Calculated properties

Rb2Zn3S4 in #72, selenium-for-sulfur substitution, substitution level 1/16 / r2SCAN+D3(BJ) / substitution energy 0.35 eV
Mg3SSe2 in #9, tellurium-for-sulfur substitution, substitution level 1/6 / PBEsol+D3(BJ) (remark: doubtful: it includes the strain energy of another functional's geometry) / substitution energy 1.74 eV
Co4Pd3Ni3 in #8, iron-for-nickel substitution (next to 5 Co, 4 Ni and 3 Pd), substitution level 1/9 / PET-OMat-S (machine-learned potential) / substitution energy -0.24 eV
Rh3Ge2 in #164, tin-for-germanium substitution, substitution level 1/12 / DFT (PBEsol) / substitution energy 0.75 eV
CdI2-type SiS2, iron-for-silicon substitution, substitution level 1/9 / r2SCAN meta-GGA (remark: doubtful: it includes the strain energy of another functional's geometry) / substitution energy 0.88 eV
Nb4AsP3 in #6, germanium-for-arsenic substitution (site 2 of 2), substitution level 1/4 / MACE-MPA-0 (machine-learned potential) / substitution energy 0.83 eV
perovskite CdSnO3, bismuth-for-cadmium substitution, substitution level 1/8 / HSE06 hybrid DFT (remark: doubtful) / substitution energy 1.59 eV
NbAs2 in #12, molybdenum-for-niobium substitution, substitution level 1/16 / PET-OMat-S (machine-learned potential) / substitution energy 0.69 eV
TiMo3Te8 in #8, chlorine-for-tellurium substitution (site 1 of 4), substitution level 1/16 / DFT-LDA (remark: doubtful: it includes the strain energy of another functional's geometry) / substitution energy -1.71 eV
Mg4Rh7As6 in Im-3m, Cu substituting for Mg, 1 in 8 / MACE-MPA-0 (machine-learned potential) / substitution energy 1.78 eV
Ba2Pd3AuIn4 in #21, strontium-for-barium substitution, substitution level 1/6 / MACE-MPA-0 (machine-learned potential) / substitution energy -0.01 eV
Pd6Al5 in C2/m, Cd substituting for Pd (13-fold site), 1 in 18 / r2SCAN-L (remark: doubtful: it includes the strain energy of another functional's geometry) / substitution energy 1.01 eV
MgCdZn2O4 in #82, nitrogen-for-oxygen substitution, substitution level 1/16 / r2SCAN meta-GGA / substitution energy 4.94 eV
WMo2S5Te in P3m1, Sb substituting for Te, 1 in 7 / vdW-DF2 (remark: doubtful: it includes the strain energy of another functional's geometry) / substitution energy 0.76 eV
HfZr3MoC5 in #160, fluorine-for-carbon substitution (site 3 of 5), substitution level 1/15 / r2SCAN meta-GGA / substitution energy -3.48 eV
Pt7Cu in #225, titanium-for-platinum substitution (next to 2 Cu and 10 Pt), substitution level 1/28 / vdW-DF2 (remark: doubtful: it includes the strain energy of another functional's geometry) / substitution energy -3.40 eV